| Formula | Space group | Case | Theory | Remark | Result |
|---|---|---|---|---|---|
| fibrous red P | - | substitutional C atom, site 2i at 0.04 0.1 0.35 | r²SCAN+rVV10 with HSE06 band edges | - | FWHM at 300 K of the luminescence from electron capture by a centre of charge 0 0.32 eV |
| Mo6Co6C | Fd-3m | neutral C vacancy, C-rich | r2SCAN | - | energy of formation 2.31 eV |
| Y₃C₂ | R-3m | - | r²SCAN+rVV10 | - | E_exfol 85.5 meV/Å²; per-atom exfoliation energy 194 meV atom⁻¹; exfoliation energy relative to a lower-energy bulk stacking 88.9 meV/Å²; monolayer density of states at the Fermi level 0.56 per eV per atom; work function of the layer 3.81 eV |
| LSO (Lu₂SiO₅) | - | (001) surface plane, outermost layer Lu, subsurface O and O | r2SCAN | - | empty surface state depth below EC 0.49 eV; scalar surface stress ½ Tr f (positive if tensile) -0.2 N/m |
| α-Si₃N₄ | - | Rh dopant on a Si site, site 6c at 0.08 0.51 0 | r²SCAN with HSE06 band edges | - | FWHM at 300 K of the luminescence from electron capture by a centre of charge 0 0.63 eV |
| K₂HfH₆ | P-62m | Sc dopant on a Hf site | HSE06 | - | (+1/-1) CTL above the VBM 2.38 eV; (+1/-1) CTL below the CBM 2.50 eV |
| stannite Cu₂CdSiTe₄ | - | - | r²SCAN+rVV10 with HSE06 band edges | - | p-type doping limit above the VBM -0.08 eV; depth of the n-type pinning level below EC 0.77 eV |
| Ca₂RuIrGe₂(010) surface | Ibam | outermost layer Ca, subsurface Ge | r2SCAN | - | workfunction 1.97 eV |
| Ca₃Pd₇Si₄(010) surface | C2/m | outermost layer Ca₃Pd₇Si₄, subsurface Ca₃Pd₇Si₄ | r2SCAN | - | scalar surface stress ½ Tr f (positive if tensile) 1.4 N/m |
| KHfS₂F | P2₁/m | F vacancy | r²SCAN with HSE06 band edges | further charges may be stable | (+1/0) CTL above the VBM 2.67 eV; (+1/0) CTL below the CBM 0.08 eV |
| Mg2OSe | Pmmn | Al on Mg's site, site 2b at 0.25 0.75 0.45, in the growth that favours it most | r²SCAN with HSE06 band edges | further charges may be stable | formation energy ΔEf with the Fermi level at the center of the bandgap 0.44 eV |
| rhombohedral CsGeCl3 | R3m | (11-20) surface, ending in Cl over CsGeCl | r²SCAN+rVV10 | - | computed surface band gap 1.99 eV |
| tetragonal zircon BiVO4 | I41/amd | neutral Bi vacancy, Bi-rich | r2SCAN | - | energy of formation 7.27 eV |
| SrPdSnGe₂(001) surface | I4mm | outermost layer half a layer of Sr, subsurface Sn and, on the other side, outermost layer half a layer of Sr, subsurface Pd | r2SCAN | - | mean surface energy γ 0.85 J m-2; mean tensile surface stress τ (in-plane average) 0.3 N/m |
| Ba₄InNbO₈(111) surface | Cmmm | outermost layer O, subsurface 2 Ba, from the bulk band edges | HSE06 | - | ionisation energy 4.62 eV |
| BaCaGa₄O₈ | Imm2 | Li dopant on a Ca site | r²SCAN with HSE06 band edges | - | zero-phonon energy for electron capture at a centre of charge 0 3.58 eV; Franck-Condon shift dFC for capture of an electron by a center of charge 0 1.80 eV; mean energy of the phonons coupled to electron capture by a center of charge 0 55 meV; lower-bound estimate of the Huang–Rhys parameter S for electron trapping in charge state 0 32.7; classical nonradiative multiphonon (NMP) barrier for electron capture in charge state 0 0.44 eV; PL band maximum ħω_max for radiative capture of a CBM electron in charge state 0 1.77 eV |